| compound | symmetry | system | theory | surface energy [J/m^2] |
|---|---|---|---|---|
| In2Ti4N3 | R-3m | (0001) surface | DFT-r2SCAN | 0.72 |
| trigonal CuSbTe | No. 164 | (10-11) surface | DFT-r2SCAN | 0.34 |